DFT results

| Formula | Symmetry | System | Theory | Result |
|---|---|---|---|---|
| InGa3N2Sb2 | R3m | neutral Sb-on-In antisite, 32-atom cell | r2SCAN+D3(BJ)-ATM+SOC | electronic density of states near the Fermi level (within about 0.4 eV) 0.195 states/eV per atom |
| Pd₈Fe | I4/mmm | - | GGA-PBEsol | lowest Γ-point phonon frequency excluding acoustic modes (imaginary reported as negative) 118.0 cm^-1 |
| alpha-Zr₂N₂S | - | - | HSE06 | formation enthalpy -1.90 eV/atom |
| W2Mo2Ru10AgIr | Imm2 | - | HSE06 | calculated band gap Eg 0.00 eV |
| Rh₄Ir | - | film with its surfaces parallel to the (110) planes, film thickness ~8 Å, {210}-oriented with respect to the parent cubic axes | r²SCAN | vacuum work function 4.61 eV |
| ScY₃La₂Te₆ | P1̄ | neutral point defect V_La, 36 atoms per supercell | LDA | electronic density of states near the Fermi level (within about 0.4 eV) 0.629 states/eV per atom |
| Cu₁₂Al₃Ti | Fmm2 | - | SOGGA | electronic density of states near the Fermi level (within about 0.4 eV) 0.317 states/eV per atom |
| AlB3P2As2 | P3m1 | (11-20) surface, 5.1 Å film | GGA-PBEsol | electronic density of states near the Fermi level (within about 0.2 eV) 0.273 states/eV per atom |